HISS predicts that Re substituting for Al (Re_Al) in AlN (total magnetic moment 4 μB for q = 0 and 5 μB for q = -1, metastable configuration at q = 0) (remark: such values missed their lab check) has a vertical emission energy if radiative (electron capture at charge 0) of 1.20 eV, a vertical photoionization energy (electron release from charge -1) of 3.14 eV, a vertical emission energy if radiative (hole capture at charge -1) of 3.48 eV and a vertical photoionization energy (hole release from charge 0) of 5.42 eV.
ωB97M(2) with measured sublimation enthalpies and rev-vdW-DF2's formation energy of the solid predicts that the reaction 1/2 [ScCl3]2(g) + 5/4 Si2H6(g) → ScSi(s) + 3/2 SiCl2(g) + 15/4 H2(g) (remark: the same calculation in ωB97M-V missed its lab check) has a reaction enthalpy at 298 K of 2.97 eV.
LAK on r2SCAN geometries gives a Ga atom (bonded to 5 O; to 4 O without the defect; 3.94 Å from the defect) at an O vacancy (charge +2; the missing O was bonded to 3 In and 1 Ga; nearest metals In at 2.3 Å, In at 2.4 Å, Ga at 2.4 Å, In at 2.5 Å and Ga at 3.7 Å) in a-In–Ga–Zn–O with cation ratio In:Ga:Zn = 3:2:1 (remark: such values missed their lab check; a learned potential made the glass) a quadrupole coupling C_Q of ⁷¹Ga of -7.7 MHz.
CCSD(T)//ωB97X-D3(BJ) predicts that the gas-phase dissociative electron attachment e⁻ + SiCl3(NEtMe) → SiCl2(NEtMe) + Cl⁻ (remark: not checked against measurements) has a thermochemical threshold energy at 0 K of 1.22 eV.
r2SCAN with semicore states gives an O atom (bonded to 2 In, 1 Ga and 1 Zn at 1.99 to 2.34 Å) in amorphous In-Ga-Zn oxide (In:Ga:Zn = 3:1:1) (defect-free, quenched sample 5) (remark: such values missed their lab check; a learned potential made the glass) a quadrupole coupling C_Q of ¹⁷O of -2.07 MHz.
HSE predicts that an interface-adjacent O vacancy for o-HfO2(100) on a-SiO2 (site in the amorphous SiO2 film, 5.7 Å off interface 1, CN = 2 (Si)) (remark: one site in one model) has a net spin moment (charge state +2) of 0.00 μB and a shortest distance across the vacancy, Si-Si (charge state +2) of 3.15 Å.
optB86b-vdW on r2SCAN geometries predicts that Sn substituting for Al (Sn_Al) in IrAl (space group Pm-3m, no. 221) (remark: not checked against measurements) has a solution energy (against bulk Sn and bulk Al) of 3.22 eV.
r²SCAN predicts that oxygen interstitial (O_i) in amorphous Ga-Zn oxide with Ga:Zn = 1:2 (peroxide site (stable at charge 0), O(1) coordinated by Zn 1.96 Å, Ga 1.98 Å, O(2) by Ga 1.89 Å, Zn 2.08 Å) (remark: a learned potential made the glass; not checked against measurements, and a related check on crystals missed; a single hole may be bound too weakly; one site in one model) has a transition level below conduction band (-1/-2) of 1.04 eV and a transition level above valence band (-1/-2) of 0.51 eV.
r2SCAN with half a core hole predicts that an O atom (neighbours Ga at 1.90 Å (which has 4 O), Ga at 1.96 Å (6 O), In at 2.08 Å (5 O)) in amorphous In-Ga oxide (In:Ga = 3:1) (defect-free, quenched sample 7, 1 eV broadening, energy scale calibrated to ZnO's measured peak) (remark: such values missed their lab check; a learned potential made the glass) has an onset of the O K-edge absorption (where the cross-section reaches 0.25 Mb) of 531.36 eV, a centroid of the O K-edge absorption (over 528 to 548 eV) of 538.91 eV, a peak energy of the O K-edge absorption (1st of 2 peaks) of 534.9 eV and a peak energy of the O K-edge absorption (2nd of 2 peaks) of 539.6 eV.
ωB97M-V on a saddle from the learned potential OrbMol-v2 gives RhH(PF3)4 + OH → Rh(PF3)4 + H2O (abstraction, gas phase) (remark: not checked against measurements; DFT didn't confirm this saddle) a transition-state electronic energy relative to the separated reactants (doublet path) of -3.3 kJ/mol.
PBEsol ΔSCF on r2SCAN+rVV10 geometries predicts that an N atom (bonded to 2 C, and to Ga of the surface) of intact adsorbed pyridine on bare In0.5Ga0.5As(110) (coverage 0.69 per nm²) (remark: its lab check passed, but had no case like this; the alloy is an ordered stand-in; less sure, as electrons probably drifted into a level that the hole pulls down) has a core-level N 1s binding energy (from the vacuum level of the adsorbate-free surface, calibrated to one measured line) of 404.73 eV.
DD-PBE0 on HSE06 geometries gives the Li–Zn complex (Li_Zn–Zn_Ga) in InGaZnO4 (space group P2/m, no. 10) (Ga and Zn ordered in rows, charge -1, spin 1/2, about C1 symmetry, nucleus: Zn with 5 O at 1.98 to 2.24 Å, part of the defect, 2.01 Å from the atom with the most spin) (remark: the isotropic part lacks core polarization) an isotropic ⁶⁷Zn hyperfine coupling a of -15.1 MHz and an axial ⁶⁷Zn hyperfine coupling b (A∥ = a + 2b) of -0.63 MHz.
r²SCAN gives a Zn atom (bonded to 4 O; 2.40 Å from the defect) at interstitial H (charge +1; as a hydroxyl; nearest metals Zn at 2.3 Å, Zn at 2.4 Å, Zn at 2.5 Å, Zn at 2.8 Å and In at 3.3 Å) in In-Zn-O in the amorphous phase (In:Zn at. ratio 1:3) (remark: not checked against measurements; a learned potential made the glass; includes a lasting rearrangement of the glass; without the cell's charged background, about 0.2 eV higher per unit of positive charge; with the core hole its sign may differ) an initial-state Zn 1s binding-energy shift (relative to its element's mean in the defect-free film) of 0.03 eV and an initial-state Zn 1s binding-energy shift (relative to the same atom without the defect) of 0.20 eV.
LAK on r2SCAN geometries predicts that a Zn atom (neighbours O at 1.88, 1.90 and 1.93 Å; nearest metal Zn at 2.84 Å; 2.27 Å from the defect) at an O vacancy (charge +2; the missing O was bonded to 1 Ga and 2 Zn; nearest metals Zn at 2.3 Å, Zn at 2.4 Å, Zn at 2.9 Å, Ga at 3.0 Å and Ga at 3.1 Å) in a-In–Ga–Zn–O with cation ratio In:Ga:Zn = 1:3:6 (remark: such values missed their lab check; a learned potential made the glass; includes a lasting rearrangement of the glass) has a quadrupole coupling C_Q of ⁶⁷Zn of 48.1 MHz and a field-gradient asymmetry η of 0.36.
all-electron r2SCAN ΔSCF on r2SCAN+rVV10 geometries gives an O atom (bonded to Ru; one of 4 alike) of gaseous ruthenium tetroxide (RuO4) (isolated molecule) (remark: its lab check passed, but lacked some of these elements) a core-level O 1s binding-energy shift (relative to O bonded to 2 H in gaseous H2O) of -0.62 eV.
rev-vdW-DF2 gives an ordered monolayer of the amine C12H27N (R-NH2 → RNH2*, R = dodecyl) on clean Ta(110) (molecules packed at 5.21 per nm², 2 to a cell) (remark: this kind of calculation missed its lab check) a monolayer thickness (from the uncoated surface's top atom to the molecules', not counting H) of 16.5 Å.
RPBE//r2SCAN+rVV10 predicts that the etch step *Ga + *OH + HBr(g) → *Ga-Br + H2O(g) (HBr turning OH into H2O; once the site has reacted with 1 HBr) on clean β-Ga2O3(010) surface (1.37 nm² supercell) (remark: not checked against measurements; includes a rearrangement after desorption; the surface is metastable, as it has a lower form) has a desorption energy of the gaseous product of 0.64 eV.
r2SCAN with semicore states predicts that an O atom (bonded to 4 In at 2.09 to 2.35 Å) in a-In–Ga–Zn–O with cation ratio In:Ga:Zn = 10:1:1 (quenched, defect-free, sample ID 6) (remark: such values missed their lab check; a learned potential made the glass) has a quadrupole coupling C_Q of ¹⁷O of -2.87 MHz.
r2SCAN+rVV10//rev-vdW-DF2 predicts that AlH3(N(CH3)3) adsorbed on Al/Rh-terminated RhAl(110) precovered with 3.0 CH2CHCH2 per nm² (1.01 nm² surface supercell) (remark: the same calculation in rev-vdW-DF2 missed its lab check on clean surfaces; it may split as it lands) has a change in adsorption energy from the clean surface (positive if weaker) of 0.86 eV.
ωB97M-V/SMD//B3LYP-D4 predicts that water attack on a SiF3-CH2Si(OH)3 cluster representing SiC or SiCO with Si–C bond rupture in aqueous medium (associative route in pure H₂O, 3 explicit waters in addition to the reactants) (remark: this method missed its lab check; no saddle was found, so a constrained structure stands in for it) has a Gibbs energy of the first transition state relative to the separated reactants (Si-O forms, 25 °C) of 20.9 kJ/mol.
r²SCAN gives Zn,W-codoped polar orthorhombic Hf0.5Zr0.5O2 (Pca2₁) with 3.12% Zn and 3.12% W on the cation sites (zero external stress, one special quasi-random Hf15Zr15ZnWO64 cell, domain-wall-free switching with interchange of the spacer and polar layers) (remark: not checked against measurements) an energy of the reversed state relative to the start, with the dopants left in place of -0.7 meV per formula unit and a spontaneous polarization (half the charge switched along c) of 50.2 μC/cm².
CCSD(T)//ωB97X-D3(BJ) gives the gas-phase reaction SiHCl3 + HBr → SiBrCl3 + H2 a reaction enthalpy at 298 K of -66.4 kJ/mol.
PBEsol ΔSCF on r2SCAN+rVV10 geometries predicts that a C atom (bonded to 2 H, C and S) of intact adsorbed EtSH on bare β-Si3N4(10-10) (coverage 0.76 per nm²) (remark: not checked against measurements; less sure, as electrons probably drifted into a level that the hole pulls down) has a core-level C 1s binding-energy shift (relative to C bonded to 2 H, C and S in gaseous EtSH) of 0.54 eV.
r2SCAN on r2SCAN+rVV10 geometries predicts that a C atom (bonded to 3 H and O) of intact adsorbed SiMe3(OMe) on adsorbate-free cubic-phase TaN(100) with structural distortion (at a coverage of 0.65/nm²) (remark: the thin slab distorts; the surface is metastable, as it has a lower form; at best metastable, as a reacted form is lower) has a Bader charge of C (ground state) of 0.39 e, a Bader charge of C (with the core hole, counting its charge) of -0.75 e and an adsorbate's gain of Bader electrons with the core hole (which overstates the charge transfer) of 0.56.
HSE06 ΔSCF on r2SCAN+rVV10 geometries gives a surface O atom (bonded to O and 4 La; 2.2 Å below the adsorbate-free surface's top heavy atom) beside reacted ClF3 (split into ClF (on La) and 2 × F (on La)) on bare hexagonal La2O3(0001) (coverage 0.83 per nm²) (remark: its lab check passed, but had no case like this; the substrate's O line converged slowly; other products may be lower; a little less sure, as it converged slowly) a core-level O 1s binding-energy shift (relative to the substrate's own line) of 3.15 eV.
RPBE + harmonic transition-state theory on rescaled rev-vdW-DF2 geometries and vibrations gives H out-diffusion at Si-terminated PtSi(011) (axes b < a < c, the most weakly bound atom of an adsorbed layer of 10.1 H atoms/nm² (8 per cell), with the others left on the surface, from its most stable site 2.37 to 4.73 Å deep to that up to 2.37 Å deep, no tunneling) (remark: not checked against measurements) a log10 of the rate constant in s⁻¹ (200 °C) of 10.0, a log10 of the rate constant in s⁻¹ (300 °C) of 10.5 and a log10 of the rate constant in s⁻¹ (400 °C) of 10.8.
r2SCAN+rVV10//rev-vdW-DF2 predicts that Ru(cyclo[CH2CHCHCHCHCH]) adsorbed on Ru(0001) precovered with 3.9 CO per nm² (1.02 nm² cell) (remark: the same calculation in rev-vdW-DF2 missed its lab check on clean surfaces; it binds differently on the clean surface) has a change in adsorption energy from the clean surface (positive if weaker) of 0.15 eV.
rev-vdW-DF2 gives parallel-stacked bilayer WSi2N4 (AbBcBbA BcCaCcB) (with +2% biaxial strain applied, stacking notation starts at the bottom, capitals mark anions) (remark: not checked against measurements) an interlayer spacing between the facing atomic planes of 2.986 Å, an electrostatic potential step (vacuum above minus below) of 175.5 mV, an interlayer shear mode of rigid layers of 16.0 cm-1, an interlayer breathing mode of rigid layers of 27.5 cm-1 and a mean electrostatic potential at the upper layer's atoms minus the lower's of 171.3 mV.
ωB97M-V/C-PCM//B3LYP-D4 gives H3PO4-mediated Si–O bond hydrolysis in Si(OSiH3)2(OH)–OH (SiO2 cluster model) in water (with 3 extra explicit water molecules and 1 M etchant, via an associative route) (remark: this method missed its lab check) a Gibbs energy of the reactant complex relative to the separated reactants (25 °C) of 10.9 kJ/mol, a Gibbs energy of the first transition state relative to the separated reactants (Si-O forms, 25 °C) of 75.9 kJ/mol, a Gibbs energy of the intermediate relative to the separated reactants (adduct, 25 °C) of 75.3 kJ/mol, a Gibbs energy of the second transition state relative to the separated reactants (Si-O breaks and 2 H transfers, 25 °C) of 81.3 kJ/mol and a Gibbs energy of the product complex relative to the separated reactants (25 °C) of 34.0 kJ/mol.
r2SCAN+rVV10 gives a surface Si atom (bonded to F and 3 O, and to N of the adsorbate; 1.2 Å below the adsorbate-free surface's top heavy atom) beside reacted Zr(NMe2)4 (split into C6H18FN3Zr (with F from the slab, on O and Si) and C2H6N (on Si)) on α-cristobalite SiO2(101) with 4.9 F per nm² (coverage 0.61 per nm²) (remark: other products may be lower) a bond length Si-F of 1.63 Å, a shortest bond length Si-O of 1.65 Å, a longest bond length Si-O of 1.71 Å and a bond length Si-N (to the adsorbate) of 1.92 Å.
rev-vdW-DF2//r2SCAN+rVV10 predicts that the reaction Al(C2H5)* + 2 F* → Al vacancy + AlF2(C2H5)(g) at a top Al atom (originally bonded to 6 F) on six-coordinate site of α-AlF3(01-12) (surface unit cell of 1.92 nm²) (remark: not checked against measurements) has a desorption energy of the etch product of 4.52 eV.
harmonic transition-state theory on r2SCAN+rVV10//rev-vdW-DF2 predicts that the elementary step CHNC* → CH* + CN* on RuAl(110) with mixed Al/Ru termination (remark: the same calculation in rev-vdW-DF2 missed its lab check on barriers; the slab's lower magnetic state isn't used) has a log10 of the forward rate constant in s⁻¹ (200 °C) of 10.8, a log10 of the forward rate constant in s⁻¹ (300 °C) of 11.2, a log10 of the forward rate constant in s⁻¹ (400 °C) of 11.4 and a log10 of the backward rate constant in s⁻¹ (300 °C, per site at unit coverages) of 0.0.